CaPdGe3 in Pm-3n, no. 223, (211) surface plane | r2SCAN | vacuum work function 3.96 eV
Mg3Cu2 in C2/m, no. 12, (001) surface plane | LDA | vacuum work function 3.66 eV
MnFe6Co in R-3m, (10-10) surface | r2SCAN | vacuum work function 4.02 eV
ScMo3 in P4/nmm, no. 129, (001) surface plane | PBEsol | vacuum work function 2.97 eV
Th3Pt4 in R-3, no. 148, (3-2-12) surface plane | r2SCAN | vacuum work function 3.37 eV
TiSiS in P4/nmm, no. 129, (001) surface plane | r2SCAN | vacuum work function 5.23 eV
MgCu2-type LaAl2, (110) surface plane | r2SCAN | vacuum work function 3.65 eV
Mn5Ga2Al in I4/mmm, no. 139, (112) surface plane | r2SCAN | vacuum work function 4.24 eV
GaVO2 in R-3m, no. 166, (01-15) surface plane | r2SCAN | vacuum work function 3.77 eV
Mg2Ni3Cu in R-3m, no. 166, (21-31) surface plane, no spin | r2SCAN | vacuum work function 3.90 eV
Mo2Tc2C3 in P63/mmc, no. 194, (10-10) surface plane | PBEsol | vacuum work function 4.94 eV
monoclinic VO2 in P21/c, no. 14, (011) surface plane | r2SCAN | vacuum work function 5.76 eV; vs experiment: VO2 (P21/c): work function = 4.81 eV
Zr2BeB3 in R-3, no. 148, (22-43) surface plane | r2SCAN | vacuum work function 4.03 eV
AgSe in Cmcm, no. 63, (130) surface plane | r2SCAN | vacuum work function 5.48 eV
CaIrSi in P213, no. 198, (110) surface plane | r2SCAN | vacuum work function 2.75 eV
CaAl3 in P63/mmc, no. 194, (11-20) surface plane | r2SCAN+rVV10 | vacuum work function 3.73 eV
Ti2TcFe in P4/mmm, no. 123, (221) surface plane | r2SCAN | vacuum work function 3.98 eV
CoIr2 in P63/mmc, no. 194, (0001) surface plane | LDA | vacuum work function 5.84 eV
Ra6AgS5 in Cmcm, (111) surface | r2SCAN+rVV10 | vacuum work function 1.79 eV
TiNbTc in I4mm, no. 107, (110) surface plane | r2SCAN | vacuum work function 4.45 eV
MoAlSi in P3212, no. 153, (0001) surface plane | r2SCAN | vacuum work function 4.08 eV
Pt4Cu2ZnAl in Cmmm, no. 65, (001) surface plane | r2SCAN | vacuum work function 4.70 eV
Pd3B in Cmcm, no. 63, (111) surface plane | r2SCAN | vacuum work function 4.63 eV
ZrPdAu2 in Pmmn, no. 59, (201) surface plane | r2SCAN | vacuum work function 4.52 eV
CaFe2Si2 in I4/mmm, no. 139, (103) surface plane | r2SCAN | vacuum work function 3.77 eV
Cu2AlO2 in P-3m1, no. 164, (10-10) surface plane | r2SCAN | vacuum work function 5.51 eV
BaPdPtTlIn in P4/nmm, no. 129, (201) surface plane | r2SCAN | vacuum work function 3.16 eV
FePd7 in I4/mmm, no. 139, (112) surface plane | r2SCAN | vacuum work function 4.78 eV
ScPd3 in P63/mmc, (0001) surface | r2SCAN | vacuum work function 4.53 eV
W3MoGe in P4/nmm, no. 129, (001) surface plane | r2SCAN | vacuum work function 4.54 eV
Rh2FeAl in Fm-3m, no. 225, (211) surface plane | r2SCAN | vacuum work function 4.32 eV
Ba9Pd6O2 in R-3, no. 148, (02-21) surface plane | r2SCAN | vacuum work function 2.08 eV